Simulation summary

DFT-r2SCAN run on B33 HfNi (Cmcm), (010) surface, no spin finished: work function Φ = 4.0 eV
r2SCAN+rVV10 run on SnRh3Li2 (P-3m1, #164), (02-21) surface finished: work function Φ = 4.0 eV
DFT-r2SCAN run on VTiSb4 (P2/m, #10), (10-1) surface finished: work function Φ = 4.7 eV
DFT-r2SCAN run on Sc3ON2 (Immm), (001) surface finished: work function Φ = 1.5 eV
r2SCAN+U+rVV10 run on Cu3Rb2O4 (I4/mmm, #139), (001) surface finished: work function Φ = 1.3 eV
r2SCAN+rVV10 run on Cs2Sc6S9 (P-31m), (0001) surface finished: work function Φ = 1.6 eV
DFT-r2SCAN run on Li2NbNi5Sb2 (I4/mmm), (001) surface, no spin finished: work function Φ = 3.4 eV
DFT-r2SCAN run on PdTb15P14 (I4/m, #87), (130) surface finished: work function Φ = 3.6 eV
DFT-r2SCAN run on copper(I) arsenide (Cu3As) (P63/mmc, #194), (10-10) surface finished: work function Φ = 4.8 eV
DFT-PBEsol run on Al2TaTi (I4/mmm, #139), (101) surface finished: work function Φ = 3.8 eV
r2SCAN+rVV10 run on Th2CSe (R-3m), (10-14) surface finished: work function Φ = 2.4 eV
DFT-r2SCAN run on Sc2B3C (Fmmm, #69), (101) surface finished: work function Φ = 3.5 eV
DFT-r2SCAN run on Co5Ta (Pmmn, #59), (102) surface finished: work function Φ = 4.9 eV
DFT-r2SCAN run on MoZr4C2N2 (I4/mmm, #139), (001) surface finished: work function Φ = 2.4 eV
DFT-r2SCAN run on Cu3MnP2 (R-3m, #166), (01-18) surface finished: work function Φ = 5.0 eV
DFT-r2SCAN run on InTaOs2 (Fm-3m, #225), (100) surface finished: work function Φ = 4.8 eV
DFT-r2SCAN run on Co3MnTa2 (R-3m, #166), (02-21) surface finished: work function Φ = 4.3 eV
DFT-r2SCAN run on Au4SmSi2 (Cmmm, #65), (150) surface finished: work function Φ = 4.4 eV
DFT-r2SCAN run on CuLiSi2B12 (C2/m, #12), (110) surface finished: work function Φ = 4.6 eV
r2SCAN+rVV10 run on Zn3Co (Pm-3m, #221), (110) surface finished: work function Φ = 4.0 eV
DFT-r2SCAN run on Rh5La6 (Pnnm, #58), (112) surface finished: work function Φ = 2.9 eV
DFT-r2SCAN run on LaB2C (Pbam, #55), (021) surface finished: work function Φ = 2.3 eV
DFT-r2SCAN run on AlCu (Pmma, #51), (011) surface finished: work function Φ = 4.5 eV
DFT-r2SCAN run on Hf4Zr8C8S5 (R3m), (0001) surface finished: work function Φ = 6.7 eV